Calculated properties

Q: What does PBEsol give for Si substituting for Sb in Al2AsSb (C2/m) (1 in 18)?
A: The unit cell dimension a is 6.487 Å, the cell parameter along the b axis is 3.801 Å, the unit cell dimension c is 6.962 Å, the average distance from the impurity site to the 6 nearest atoms is 2.641 Å and the per-atom volume change ΔV/V$_0$ is -0.744 %.

Q: What does PBEsol give for a neutral Ni-on-Mg antisite in MgHfNi4 (F-43m) (24-atom cell, from the pure elements)?
A: The formation energy E$_f$ is 0.01 eV.

Q: What does r2SCAN give for monoclinic TiAl$_7$ (#12)?
A: The mean density of states in a window of roughly ±0.4 eV centred on E$_F$ is 0.466 states/eV per atom.

Task: estimate the mBEEF result for orthorhombic nickel metavanadate (NiV$_2$O$_6$) (#38).
Answer: largest local magnetic moment (spin contribution) 1.681 μ_B